Q: What does HSE06 hybrid DFT give for Sc on Ga's site next to interstitial N in wurtzite GaN in P63mc (charge +1, spin 1, about Cs symmetry, nucleus: Ga with 4 N at 1.95 to 1.96 Å, 3.62 Å from the atom with the most spin) (remark: the isotropic part lacks core polarization)?
A: The A_iso(⁶⁹Ga) is -5.83 MHz and the b(⁶⁹Ga) (axial hf term, A∥ = a + 2b) is 0.44 MHz.

Task: estimate the optB88-vdW on rev-vdW-DF2 geometries result for an ordered monolayer of the sulfonic acid C12H26O3S (R-SO3H → RSO3* + ½ H2, R = dodecyl) on bare Au(111) substrate (remark: this kind of calculation missed its lab check; without the herringbone reconstruction).
Answer: most favourable monolayer density in terms of energy per molecule (of 3.43, 3.92 and 4.58) 4.58 molecules/nm²

Task: estimate the r2SCAN on HSE06 geometries result for germanium at the aluminum position adjacent to silicon at the aluminum position in α-Al₂O₃ (charge +1, spin 1/2, about C1 symmetry, nucleus: Si with 6 O at 1.73 to 1.88 Å, part of the defect, 3.69 Å from the atom with the most spin) (remark: this charge is never the stable one; the isotropic part lacks core polarization).
Answer: A_iso(²⁹Si) -16.9 MHz and anisotropic HF interaction constant b for ²⁹Si (defined by A∥ = a + 2b) -0.80 MHz

Q: What does PBE0-D3(BJ) on r2SCAN+rVV10 geometries give for the reaction Ti-O + HCl → Ti-Cl + H-O of one molecule with one Ti-O bond in amorphous TiO2 (at one 2.03 Å bond picked as typical, with the attacked Ti bonded to 6 O, and the leaving O to 3 Ti at angles of 107° and 118° to the bond) (remark: the same calculation in r2SCAN+rVV10 missed its lab check on reaction energies; a learned potential made the glass; other bonds change too; the search is unsure in glasses with a metal; the molecule splits at another bond first)?
A: The reaction energy relative to the gas-phase molecule and the pristine glass (negative = exothermic) is 1.19 eV.